Simulation summary

BeAg2SiS4 (I-4) by PBEsol => hole mass (harmonic mean over directions) 0.890 m_e, shear modulus (Hill average) 24.81 GPa, Young's modulus (Hill average) 67.43 GPa, elastic constant C11 108.8 GPa, elastic constant C12 70.96 GPa
Cd2Pb3S2Te3 (R3m) by r2SCAN (remark: doubtful: the gap is so narrow that the bands may be inverted) => hole mass (harmonic mean over directions) 0.361 m_e
BaSrMgMoO6 (F-43m) by r2SCAN (remark: doubtful) => hole mass (harmonic mean over directions) 1.500 m_e
CaSc2HfO6 (R-3) by r2SCAN (remark: doubtful) => hole mass (harmonic mean over directions) 1.193 m_e
Al2TeS4 (C2/m) by r²SCAN+D3(BJ) => hole mass (harmonic mean over directions) 0.932 m_e
K2CaCdBiSb (I212121) by PBEsol (remark: doubtful) => hole mass (harmonic mean over directions) 0.207 m_e
TiSi5C6 (P3m1) by PBEsol => hole mass (harmonic mean over directions) 0.799 m_e, shear modulus (Hill average) 106.5 GPa, Young's modulus (Hill average) 273.3 GPa, elastic constant C11 435.8 GPa, elastic constant C12 113.2 GPa
SrMg5N2Sb2 (I4/mmm) by rSCAN => hole mass (harmonic mean over directions) 0.159 m_e